DFT results

According to M06-SX, monoclinic CuHgInTe₃ (Cm) has a calculated smallest direct gap of 0.717 eV. According to HSE06, tetragonal SrZn₆ (P4/mmm) (remark: doubtful: it includes the strain energy of another functional's geometry) has a ΔEf of 0.01 eV/atom. According to r2SCAN, triclinic MgO₈Sb₄ (P-1) has a ΔEf of -1.55 eV/atom. According to LAK, tetragonal HgSSnTe (P4/mmm) has a calculated band-gap energy of 0.00 eV.